With r2SCAN, we obtain for hexagonal Sr3RhN3(0001) surface (P63/m) (5.3 Å thick) a surface energy of 0.74 J m-2.
With r²SCAN+D3(BJ), we obtain for a niobium substitutional on hafnium (Nb_Hf) (site 2 of 3) in a sheet of ordered Hf0.75Ti0.25SSe (1/9 substitution) (remark: doubtful) a net spin magnetisation per cell of 0.500 Bohr magnetons and a highest spin magnetic moment among all atomic sites of 0.277 Bohr magnetons.
With PET-OMat-S (machine-learned potential), we obtain for NdAgSn (P63mc) a V/N of 25.7 Å³ per atom.
With r2SCAN, we obtain for monoclinic Y2Sc2BBr5 (C2/m) a lattice parameter a of 17.33 angstrom, a lattice parameter b of 3.810 angstrom and a c of 8.123 angstrom.
With r2SCAN, we obtain for orthorhombic ordered W0.2Mo0.8Ge2 (Fmmm) a V/N of 15.0 Å³ per atom.
Calculations on tetragonal Ti4CuBi2(101) surface (I4/mcm) (8.7 Å thick) with HISS yield a DOS within ~0.2 eV of EF of 0.476 states/eV per atom.
Calculations on orthorhombic UWC2(001) surface (Pnma) (16.5 Å thick) with SG4 yield an E_vac − EF of 4.70 eV.
Calculations on a neutral magnesium vacancy (V_Mg) in rhombohedral Sr3MgAl8 (R3m) (supercell of 48 atoms) with PBEsol yield a DOS within ~0.4 eV of EF of 0.536 states/eV per atom.
Calculations on Cs3K3H4F2 (C2) with HSE06 yield a theoretical E_gap of 4.06 eV.
Calculations on orthorhombic PbCdSnTe3(010) surface (Imm2) (9.4 Å thick) with BEEF-vdW (remark: doubtful: it includes the strain energy of another functional's geometry) yield a surface energy of 0.26 J m-2.
Calculations on monoclinic Ta2Nb3Fe (Cm) with PET-OMat-S (machine-learned potential) yield a Voigt–Reuss–Hill shear modulus of 39.55 GPa, a polycrystalline Young's modulus (Hill) of 110.9 GPa, a maximum zone-centre phonon frequency ω_max of the modelled cell of 223.0 1/cm, an E_mix (ref. Ta5Fe and Nb5Fe, both C2/m) of 11.92 meV per atom, a Poisson's ratio (Hill) of 0.402 and a polycrystalline longitudinal elastic wave velocity vl of 4.613 km/s.
With r2SCAN, we obtain for orthorhombic Nb2Ir2GaBi (Fdd2) a lattice parameter a of 8.731 angstrom, a lattice parameter b of 8.732 angstrom and a c of 12.31 angstrom.